Computed values

crystal  space group  functional  cell volume per atom [Å³/atom]
TiRhIrIn  I-4m2  DFT (r2SCAN)  15.6
orthorhombic BaLaGe₂  #63  DFT (r2SCAN)  30.6
cubic DyRh₃C  #221  DFT (r2SCAN)  14.2
cubic ScHfIrZn  #216  DFT (r2SCAN)  17.5
orthorhombic BaH₂I  #38  r²SCAN+rVV10  25.6
monoclinic Na₃NdEr₂S₆  #12  DFT (r2SCAN)  22.9
BaY2ZnS5  I4/mcm  DFT (r2SCAN)  22.3
rhombohedral Zn₂GaAl₄  #166  DFT (r2SCAN)  15.7
tetragonal Ca₂Ag₆P₅  #139  DFT (r2SCAN)  19.0
cubic Ba₃Pd₆Al₂  #229  DFT (r2SCAN)  22.5
trigonal TlAgZnF₆  #163  DFT (r2SCAN)  14.9
tetragonal Ba₂CdS₂F₂  #115  DFT (r2SCAN)  23.3
Hf2In2C  R-3m  DFT (r2SCAN)  19.4
Hf3NbN  Pm-3m  DFT (r2SCAN)  17.6
monoclinic BaFe₂Cl₈  #15  r²SCAN+U+rVV10  29.9
LaTiSiO5  C2/c  r²SCAN+U  12.4
monoclinic Ba₄In₂O  #11  DFT (r2SCAN)  41.0
monoclinic Rb₃Ac₂PaTe₆  #12  r²SCAN+rVV10  41.4
hexagonal La₃Pd₂CuAl₃  #189  DFT (r2SCAN)  21.8
monoclinic BaWF₆  #12  r²SCAN+U  15.1
tetragonal Li₂SrSnSe₄  #121  r²SCAN+rVV10  25.2
cubic LiScPtIn  #216  DFT (r2SCAN)  17.3
orthorhombic ordered Sr₁.₅Ca₀.₅Ga  #71  DFT (r2SCAN)  35.9
hexagonal Mg₂IrIn₃  #194  DFT (r2SCAN)  21.0